[PBEsol ΔSCF on r2SCAN+rVV10 geometries] bare Co(0001), surface Co atom (bonded to 9 Co, and to Cl and Sn of the adsorbate; 0.1 Å above the adsorbate-free surface's top heavy atom) beside reacted SnCl4 (split into Sn (on Co) and 4 × Cl (on Co)), coverage 1.19 per nm² (remark: its lab check passed, but had no case like this; other products may be lower; about the mean of a spin-split line): Co 2p3/2 BE shift from the substrate signal = -0.22 eV